{"compound": "one K atom on free-standing pristine graphene", "system": "where it lands", "method": "r2SCAN+rVV10", "remark": "the spin state depends on the k-mesh", "Hirshfeld moment of K [μB]": 0.00, "net spin moment [μB]": 0}